| Compound | Case | Functional | Remark | Initial-state O 1s binding-energy shift (relative to its element's mean in the defect-free film) [eV] | Initial-state O 1s binding-energy shift (relative to the same atom without the defect) [eV] |
|---|---|---|---|---|---|
| non-crystalline Ga₂O₃ | O atom (bonded to 4 Ga; 3.53 Å from the defect) at an O vacancy holding one H (charge +1; as H on metal; the missing O was bonded to 3 Ga; nearest metals Ga at 1.9 Å, Ga at 2.1 Å, Ga at 2.1 Å, Ga at 3.0 Å and Ga at 3.2 Å) | r²SCAN | not checked against measurements; a learned potential made the glass; without the cell's charged background, about 0.2 eV higher per unit of positive charge; with the core hole its sign may differ | 0.29 | 0.07 |
| amorphous In-Ga-Zn oxide (In:Ga:Zn = 2:1:3) | O atom (bonded to 2 In and 2 Zn; 2.72 Å from the defect) at an O vacancy holding one H (charge -1; as H on metal; the missing O was bonded to 3 In and 1 Zn; nearest metals In at 2.0 Å, Zn at 2.4 Å, In at 2.4 Å, In at 2.5 Å and Zn at 2.9 Å) | r²SCAN | not checked against measurements; a learned potential made the glass; metals trap two of the electrons, and in HSE06 such forms are almost never as stable as charge +1; includes a lasting rearrangement of the glass; without the cell's charged background, about 0.2 eV higher per unit of positive charge; with the core hole its sign may differ | 0.41 | 0.40 |
| amorphous In-Zn mixed oxide with a molar In-to-Zn ratio of 1:5 | O atom (bonded to 3 In and 1 Zn; to 2 In and 1 Zn without the defect; 2.93 Å from the defect) at interstitial H (charge -1; as a hydroxyl; nearest metals Zn at 2.4 Å, Zn at 2.4 Å, In at 2.6 Å, Zn at 2.7 Å and In at 2.9 Å) | r²SCAN | not checked against measurements; a learned potential made the glass; it may ionize in a larger cell; metals trap two of the electrons, and in HSE06 such forms are almost never as stable as charge +1; without the cell's charged background, about 0.2 eV higher per unit of positive charge; with the core hole its sign may differ | 0.01 | 0.40 |
| amorphous In-Zn mixed oxide with a molar In-to-Zn ratio of 1:1 | O atom (bonded to 3 In and 1 Zn; 3.43 Å from the defect) at interstitial H (charge +1; as a hydroxyl; nearest metals In at 2.4 Å, Zn at 2.4 Å, In at 2.7 Å, Zn at 2.7 Å and In at 2.7 Å) | r²SCAN | not checked against measurements; a learned potential made the glass; without the cell's charged background, about 0.2 eV higher per unit of positive charge; with the core hole its sign may differ | -0.28 | -0.02 |
| amorphous In-Ga-Zn oxide (In:Ga:Zn = 3:1:1) | O atom (neighbours In at 2.08 Å (which has 5 O), In at 2.22 Å (6 O), In at 2.44 Å (5 O), In at 2.52 Å (5 O); 3.9 Å from the defect) at an O vacancy holding two H (charge 0; as two H on metals; the missing O was bonded to 3 In and 1 Zn; nearest metals In at 2.1 Å, In at 2.1 Å, Zn at 2.3 Å, In at 2.5 Å and Zn at 2.9 Å) | r²SCAN | not checked against measurements; a learned potential made the glass; with the core hole its sign may differ | -0.20 | 0.37 |
| amorphous In-Ga mixed oxide with a molar In-to-Ga ratio of 1:2 | O atom (bonded to 3 Ga; 2.58 Å from the defect) at an O vacancy (charge +2; the missing O was bonded to 1 In and 2 Ga; nearest metals In at 2.1 Å, Ga at 2.2 Å, Ga at 2.4 Å, Ga at 3.0 Å and Ga at 3.7 Å) | r²SCAN | not checked against measurements; a learned potential made the glass; includes a lasting rearrangement of the glass; without the cell's charged background, about 0.2 eV higher per unit of positive charge; with the core hole its sign may differ | 0.74 | 0.87 |
| amorphous indium gallium zinc oxide with an atomic ratio of In:Ga:Zn = 10:1:1 | O atom (bonded to 3 In; 3.56 Å from the defect) at an O vacancy holding one H (charge -1; as H on metal; the missing O was bonded to 3 In and 1 Ga; nearest metals In at 1.8 Å, Ga at 1.9 Å, In at 2.4 Å, In at 2.8 Å and In at 3.4 Å) | r²SCAN | not checked against measurements; a learned potential made the glass; it may ionize in a larger cell; metals trap two of the electrons, and in HSE06 such forms are almost never as stable as charge +1; without the cell's charged background, about 0.2 eV higher per unit of positive charge; with the core hole its sign may differ | -1.19 | -0.21 |
| amorphous Ga-Zn oxide (Ga:Zn = 1:5) | O atom (bonded to 1 Ga and 3 Zn; 2.91 Å from the defect) at interstitial H (charge +1; as a hydroxyl; nearest metals Zn at 2.5 Å, Zn at 2.6 Å, Zn at 2.6 Å, Zn at 2.7 Å and Zn at 2.7 Å) | r²SCAN | not checked against measurements; a learned potential made the glass; includes a lasting rearrangement of the glass; without the cell's charged background, about 0.2 eV higher per unit of positive charge; with the core hole its sign may differ | -0.23 | -0.10 |
| amorphous indium gallium zinc oxide with an atomic ratio of In:Ga:Zn = 5:1:3 | O atom (bonded to 1 Ga and 3 Zn; 3.58 Å from the defect) at interstitial H (charge -1; as H on metal; nearest metals Zn at 1.7 Å, In at 1.9 Å, In at 2.7 Å, In at 3.3 Å and Ga at 3.3 Å) | r²SCAN | not checked against measurements; a learned potential made the glass; usually not the lowest form at this charge; without the cell's charged background, about 0.2 eV higher per unit of positive charge; with the core hole its sign may differ | 0.33 | -0.01 |
| amorphous In-Zn mixed oxide with a molar In-to-Zn ratio of 2:1 | O atom (bonded to 4 In; 3.15 Å from the defect) at an O vacancy (charge +2; the missing O was bonded to 4 In and 1 Zn; nearest metals Zn at 2.3 Å, In at 2.4 Å, In at 2.4 Å, In at 2.5 Å and In at 2.8 Å) | r²SCAN | not checked against measurements; a learned potential made the glass; includes a lasting rearrangement of the glass; without the cell's charged background, about 0.2 eV higher per unit of positive charge; with the core hole its sign may differ | 0.11 | -0.23 |
| amorphous In-Ga oxide (In:Ga = 2:1) | O atom (bonded to 3 Ga; to 1 In and 3 Ga without the defect; 2.64 Å from the defect) at an O vacancy with one H 4.1 Å away (charge -1; as H on metal; the missing O was bonded to 1 In and 2 Ga; the metals nearest to the vacant site are In at 1.6 Å, In at 1.6 Å, In at 2.9 Å, In at 3.2 Å and Ga at 3.5 Å) | r²SCAN | not checked against measurements; a learned potential made the glass; metals trap two of the electrons, and in HSE06 such forms are almost never as stable as charge +1; without the cell's charged background, about 0.2 eV higher per unit of positive charge; with the core hole its sign may differ | 0.29 | -0.44 |
| amorphous In-Ga-Zn oxide (In:Ga:Zn = 1:4:1) | O atom (bonded to 3 Ga; 2.70 Å from the defect) at interstitial H (charge -1; as a hydroxyl; nearest metals Ga at 2.5 Å, Zn at 2.5 Å, Ga at 2.5 Å, Ga at 2.5 Å and Ga at 2.7 Å) | r²SCAN | not checked against measurements; a learned potential made the glass; metals trap two of the electrons, and in HSE06 such forms are almost never as stable as charge +1; includes a lasting rearrangement of the glass; without the cell's charged background, about 0.2 eV higher per unit of positive charge; with the core hole its sign may differ | 0.21 | -0.33 |